AgZn₂GaO₄ (I-42m, #121), (112) slab by r²SCAN → surface energy per unit area 1.14 J m-2
MnFeGa2 (P4/mmm), (110) surface by r2SCAN+rVV10 → surface energy per unit area 1.84 J m-2
Y₄Al₂O₉ (P2₁/c, #14), (001) slab by r²SCAN → surface energy per unit area 1.40 J m-2
K3SbS4 (Cmc21), (001) surface by r2SCAN+rVV10 → surface energy per unit area 0.36 J m-2
Bi₄Ga₂S₉ (P-3c1, #165), (01-14) slab by r2SCAN+rVV10 → surface energy per unit area 0.34 J m-2
strontium vanadate chlorapatite (Sr₅V₃O₁₂Cl), (10-12) slab by r²SCAN → surface energy per unit area 0.70 J m-2
In₂GeS (I-42d, #122), (101) slab by r2SCAN+rVV10 → surface energy per unit area 0.74 J m-2
hexagonal Laves phase TaCr₂, (11-21) slab, without spin polarization by r²SCAN → surface energy per unit area 3.59 J m-2
Bi2WO6 (Pca21), (120) surface by r²SCAN (remark: perhaps lowered by a distortion) → surface energy per unit area 0.68 J m-2
ZrPtSn (F-43m, #216), (100) slab by r2SCAN+rVV10 → surface energy per unit area 2.18 J m-2
Fe₈Co₂Si (C2/m, #12), (111) slab by r²SCAN → surface energy per unit area 2.52 J m-2
CaO (Pm-3m), (210) surface by r²SCAN (remark: perhaps lowered by a distortion) → surface energy per unit area 0.64 J m-2; vs measured: CaO (Fm-3m): mean surface energy 1.31 J/m² (296 K, total surface energy, heat of solution)
Fe₄Al (I4/m, #87), (231) slab by r²SCAN → surface energy per unit area 2.35 J m-2
ScFeCo₂ (Fm-3m, #225), (331) slab by r²SCAN → surface energy per unit area 2.14 J m-2
Cs₆PbSe₄ (P6₃mc, #186), (10-10) slab by r2SCAN+rVV10 → surface energy per unit area 0.24 J m-2
Li₃YMg₄ (P4/mmm, #123), (104) slab by r²SCAN → surface energy per unit area 0.79 J m-2
cubic perovskite BaCeO₃, (110) slab by r²SCAN → surface energy per unit area 0.73 J m-2
Pr₂NI (P6₃/mmc, #194), (0001) slab by r²SCAN → surface energy per unit area 0.43 J m-2
LiMnVO₄ (Cmcm, #63), (011) slab by r2SCAN+U → surface energy per unit area 0.71 J m-2
Ba₄LaO₅ (I4, #79), (001) slab by r²SCAN → surface energy per unit area 0.43 J m-2
NaAg₃Al₂ (P6/mmm, #191), (10-10) slab by r²SCAN (remark: perhaps lowered by a distortion) → surface energy per unit area 0.91 J m-2
SrCa4O5 (C2/m), (31-2) surface by r²SCAN → surface energy per unit area 0.73 J m-2
SnS (Cmc2₁, #36), (010) slab by r2SCAN+rVV10 → surface energy per unit area 0.26 J m-2
CaCd2Te3 (Cc), (010) surface by r2SCAN+rVV10 → surface energy per unit area 0.39 J m-2
alpha-quartz BeF₂, (10-10) slab by r²SCAN → surface energy per unit area 0.92 J m-2
ThHg2 (P63/mmc), (10-13) surface by r2SCAN+rVV10 → surface energy per unit area 1.29 J m-2
Ag2CuAsSe4 (I-4), (101) surface by r²SCAN → surface energy per unit area 0.26 J m-2
Zr₃SiO₈ (I-42m, #121), (100) slab by r²SCAN → surface energy per unit area 1.50 J m-2
Ag₃ZnIn (P2₁/m, #11), (10-1) slab by r²SCAN → surface energy per unit area 0.82 J m-2
TlPr₃O₆ (Cmc2₁, #36), (131) slab by r²SCAN → surface energy per unit area 1.05 J m-2
Zn₃ScGaO₆ (R3m, #160), (01-12) slab by r²SCAN (remark: may be polar) → surface energy per unit area 1.42 J m-2
LiAg3O4 (P-43n), (110) surface by r²SCAN → surface energy per unit area 0.77 J m-2